Simulation summary

formula	space group	system	functional	result
Cu3N	Pm-3m	+2.25% biaxial strain in the (001) plane	DFT-PBEsol	strain energy 12.19 meV atom⁻¹; average in-plane normal stress (+ tensile, − compressive) 6.178 GPa
ScGaAlN₃	No. 44	ε_[010] = -1.5%, uniaxial	PET-OMat-S (machine-learned potential)	strain energy 1.800 meV atom⁻¹; σ_uniaxial (tensile > 0) -3.879 GPa